Simulation summary

Cu (fcc) sigma-9 (114)[1-10] symmetric tilt boundary containing Zr, 1.08 nm² per solute atom | r²SCAN (remark: this method missed its lab check) | segregation energy from a substitutional site in bulk Cu (negative if bound) (most stable site) -0.95 eV